Simulation summary

compound; system; functional; remark; result
aqueous Hf(OH)3-OHf(OH)3 + H3PO4 reaction (Hf–O cleavage, HfO2 cluster model); 1 more explicit water molecule(s), etchant 1 M, mechanism in which the metal first takes up the new group; ωB97M-V/SMD//B3LYP-D4; "this method missed its lab check; the metal has fewer neighbors than in many solids, so may react far more easily than its film; the metal may hold too few waters; ωB97M-V's barriers on metals are below measured ones; forms with a further bridge, which can be much lower, were left out"; "ΔE‡_elec(gas) contribution to ΔG‡ (25 °C) 86.9 kJ mol⁻¹; continuum solvation contribution to the Gibbs energy of activation at 25 °C -36.5 kJ mol⁻¹; zero-point vibrational energy (ZPVE) contribution to the Gibbs energy of activation at 25 °C 0.5 kJ mol⁻¹; ΔH_therm contribution to ΔG‡(25 °C) -7.3 kJ mol⁻¹; −TΔS contribution to ΔG‡ at 25 °C 16.1 kJ mol⁻¹"
SiH2Cl2 on Ru/Si-terminated CsCl-type RuSi(110) precovered with 7.2 Cl atoms per square nanometre; simulation cell of 0.97 nm² in the surface plane; RPBE//rev-vdW-DF2; a rough estimate, and no saddle; ΔE_pen of the molecule through the layer, relative to the free gas-phase molecule 0.94 eV
hafnon (hafnium silicate); Ni_{Hf}, total magnetization (μB): 2 for q = -2, 1 for q = -3; DD-r2SCAN; -; "offset ΔQ of the potential energy curve minima for charge states -2 and -3 2.90 amu^½ Å; largest atomic displacement between the -2 and -3 charge states 0.31 angstrom"
O vacancy with 2 added Cl atoms near the amorphous Al2O3/amorphous InGaZnO4 interface; in the amorphous Al2O3, 0.6 Å away from interface 1; HSE06 hybrid DFT; "one site in one model; a lower structure may be missing; its depth differs with its charge; not checked against measurements"; "E_B (positive = exothermic binding) from 2 atomic Cl, same charge +2 on both sides of the reaction 0.47 eV; binding energy of 2 Cl relative to free atoms (positive = bound), with the Fermi level at the valence band maximum of amorphous InGaZnO4 0.47 eV"
amorphous SiOₓ with x = 1.75 (modelled as Si40O70); reaction Si-Si + HCl → Si-Cl + H-Si of one molecule with one Si-Si bond, at one 2.35 Å bond picked for a low transition state, with the attacked Si bonded to 3 O and 1 Si, and the leaving Si to 3 O and 1 Si at angles of 102°, 103° and 132° to the bond; r2SCAN+rVV10; "the glass is a bond-switching model; the highest of 2 saddles"; calculated transition-state band gap at Γ 4.50 eV
WF6 adsorbed on the Si-terminated (112) surface of tetragonal WSi2 precovered with Si at 14.5 nm⁻²; simulation cell of 1.24 nm² in the surface plane; optB88-vdW//rev-vdW-DF2; "the same calculation in rev-vdW-DF2 missed its lab check on clean surfaces; an adsorbed state may be short-lived; the search may have missed a lower arrangement of the layer; it binds differently on the clean surface"; adsorption energy penalty vs. the clean surface (positive = weaker binding) 0.55 eV
sapphire (alumina); Si_{Al}-Cl_{O} associate, charge +1, spin 1/2, about C1 symmetry, nucleus: Cl with 3 Al at 2.12 to 2.23 Å and 1 Si at 2.38 Å, part of the defect, 2.38 Å from the atom with the most spin; HSE06 hybrid DFT; "this charge is never the stable one; the isotropic part lacks core polarization; in a test radical the isotropic part was over 25% off the all-electron value"; "a_iso(³⁵Cl) 72.2 MHz; ³⁵Cl dipolar hyperfine constant T (A∥ = a_iso + 2T) 10.9 MHz"
the gas-phase reaction Ru(C2H5)Cp(CO)2 + SiCl(OSiH3)3 → Ru(C2H5)Cl(CO)2 + Si(OSiH3)3(cyclo[CHCHCHCHCH]); "second reactant: a molecular model of a chloride; surface modeled: silica"; transition-state theory with Eckart tunneling on PBE0-D3(BJ)//ωB97X-D3(BJ); not checked against measurements; "log10(k_∞/cm³ molecule⁻¹ s⁻¹) at 100 °C -47.0; log10(k_∞/cm³ molecule⁻¹ s⁻¹) at 200 °C -40.8; log10(k_∞/cm³ molecule⁻¹ s⁻¹) at 300 °C -36.7; log10(k_∞/cm³ molecule⁻¹ s⁻¹) at 400 °C -33.8"